We ran rev-vdW-DF2 on an ordered monolayer of the aminosilane C10H16F9NSi (O-H* + R-SiMe2(NMe2) → O-SiMe2R* + HNMe2, R = 1H,1H,2H,2H-perfluorohexyl) on α-quartz SiO2(0001) with 9.7 geminal silanols per nm² (1.95 molecules per nm², 2 per cell) and found that its number of gauche defects in the chains is 0 per cell, its mean count of surface attachment bonds is 1 per molecule and its average Si(molecule)–O(surface) bond distance is 1.71 Å.
When a F_{Te} center in zincblende zinc telluride (q = +1, F relaxed off-site, no electron–phonon scattering) is calculated with r2SCAN + T-matrix and Boltzmann transport (remark: this method missed its lab check on dopants that give free carriers; the defect's scattering is probably a little low), the lattice heat conductivity for 1 × 10¹⁷ defects per cubic centimetre at 300 K is 18.0 W m⁻¹ K⁻¹, the phonon thermal conductivity at 300 K and a defect density of 1 × 10¹⁸ cm⁻³ is 17.5 W m⁻¹ K⁻¹, the k_L (300 K, defect conc. 1e19 cm⁻³) is 14.3 W m⁻¹ K⁻¹, the lattice thermal conductivity κ_L (300 K, 1e20 defects/cm³) is 6.83 W m⁻¹ K⁻¹ and the κ_lat(300 K) at a defect concentration of 1×10²¹ cm⁻³ is 2.25 W m⁻¹ K⁻¹.
When the reaction O-InMe2* + O → O-InOMe* + Me (ligand's substitution by a radical; following O-H* + InMe3 → O-InMe2* + CH4; the grafted In is bonded to one O and one OH of the surface) on hydroxylated bixbyite In2O3(111) with 3.4 bridging OH/nm² (surface cell area 1.78 nm²) is calculated with r2SCAN+rVV10, the change in the reaction energy on including ZPE, for separated reactants going to separated products is -0.11 eV.
We ran r2SCAN on a learned potential's geometries on an added chlorine atom in amorphous Ta4N (ensemble average over cells) (remark: a learned potential made the glass) and found that its mean jump distance along the easiest infinite diffusion path is 1.6 Å.